{"formula": "NpTm2N4", "sg": "Pbam, No. 55", "xc": "r²SCAN", "minimum Np–N interatomic distance [Å]": 2.03, "minimum Tm–N interatomic distance [Å]": 2.27}